Calculated properties

Compound & Space group & Case & Theory & Remark & Result & experimental value \\
\hline
tetragonal HfZrN$_{2}$ (110) & P4/mmm, tetragonal & 9.0 Å film & DFT-PBE & doubtful: it includes the strain energy of another functional's geometry & γ$_{surf}$ 1.38 J/m² & - \\
trigonal BiTe & P$\bar{3}$m1, trigonal & - & rVV10 & - & unit-cell parameter a 4.527 Å; lattice constant c 24.41 Å & a = 6.47 Å (298 K) \\
tetragonal TaVC$_{2}$ & P4/mmm, tetragonal & neutral nitrogen interstitial defect, 32-atom cell & DFT (r2SCAN) & - & DOS within ~0.4 eV of E$_{F}$ 0.424 states/eV per atom & - \\
monoclinic TlBS$_{3}$ (010) & P2$_{1}$/c, monoclinic & 11.8 Å film & r2SCAN+rVV10 & - & electron affinity 2.71 eV & - \\
Sn2Si2Ge3C & Cm & (010) surface, 9.7 Å film & DFT-PBE & - & DOS within ~0.2 eV of E$_{F}$ 0.326 states/eV per atom & - \\
AuBr & P42/ncm & sheet, 2 layers & PBE0@PBE & - & E$_{vac}$ − E$_{VBM}$ 6.17 eV & - \\
monoclinic Sn$_{4}$S$_{5}$TeSe$_{2}$ & Cm, monoclinic & - & SevenNet-l3i5 (machine-learned potential) & - & atomic volume 26.7 Å^3/atom & - \\
GeSe & - & two-dimensional (2D) nanosheet & DFT (LDA) & - & electron affinity 3.52 eV & - \\
orthorhombic CoB (010) & Cmcm, orthorhombic & 10.7 Å film & DFT-PBEsol & - & γ$_{surf}$ 2.90 J/m² & - \\
NbSn3S8 & P-3m1 & sheet, 1 layer & PET-MAD-S 1.6 (machine-learned potential) & doubtful: it includes the strain energy of another functional's geometry & enthalpy of formation -0.64 eV atom⁻¹ & - \\
In8PSb7 & P1 & neutral P interstitial, 32-atom cell & DFT-PBEsol & - & largest displacement of a host atom 1.664 Å & - \\
rhombohedral InB$_{2}$N$_{3}$ & R$\bar{3}$c, rhombohedral & two-dimensional (2D) nanosheet, 1 layer & PET-OMAD-S (machine-learned potential) & doubtful: it includes the strain energy of another functional's geometry & enthalpy of formation -0.59 eV atom⁻¹ & - \\
orthorhombic Cu$_{2}$Se & Cmcm, orthorhombic & - & DFT (r2SCAN) & - & unit-cell parameter a 4.027 Å; b-axis length 7.464 Å; lattice constant c 7.117 Å & - \\
chalcopyrite CuGaS$_{2}$ (110) & - & 5.6 Å film & DFT (r2SCAN) & - & E$_{vac}$ − E$_{VBM}$ 5.64 eV & - \\
In2GaNAs2 & Imm2 & - & PET-OMAD-S (machine-learned potential) & - & Hill-averaged shear modulus G$_{H}$ 31.94 GPa; Hill-averaged Young's modulus 83.69 GPa & - \\
monoclinic Ti$_{5}$Nb$_{2}$N$_{7}$ & C2/m, monoclinic & neutral nitrogen vacancy (site 4 of 4), 42-atom cell, from the pure elements & DFT (r2SCAN) & doubtful: it includes the strain energy of another functional's geometry & formation energy E$_{f}$ 2.62 eV & - \\
rock-salt CaSe & Fm-3m & P substituting for Se, 1 in 16 & DFT-PBE & - & unit-cell parameter a 5.958 Å; average distance from the impurity site to the 6 nearest atoms 2.939 Å; lattice volume change on a per-atom basis -0.298 % & - \\
OsFe3B4 & Pm & - & DFT-PBEsol & - & DOS within ~0.4 eV of E$_{F}$ 0.723 states/eV per atom; spin polarization P close to the Fermi level -52.35 %; largest on-site spin moment 1.625 μ_B & - \\
rhombohedral MgSnSSe (11$\bar{2}$0) & R3m, rhombohedral & 3.9 Å film & DFT-PBE & - & electron affinity 2.86 eV & - \\
orthorhombic CdZnO$_{2}$ & Pmc2$_{1}$, orthorhombic & - & MS2 & doubtful: it includes the strain energy of another functional's geometry & enthalpy of formation -1.14 eV atom⁻¹ & - \\
MgZr3 & - & (111) film, about 10 Å thick & DFT-PBEsol & - & work function φ 4.08 eV & - \\
rock-salt MgS & Fm-3m & (001) surface, 10.4 Å film & HSE06@PBE & - & calculated smallest direct gap 4.386 eV & - \\
YSc2InN4 & I-4m2 & - & DFT-PBEsol & - & B$_{0}$ 191 GPa & - \\
monoclinic Ge$_{3}$Si$_{3}$N$_{8}$ & Pm, monoclinic & neutral nitrogen vacancy (site 4 of 8), 28-atom cell & DFT (LDA) & doubtful & total spin magnetic moment of the cell 0.000 μ_B; largest on-site spin moment 0.000 μ_B & - \\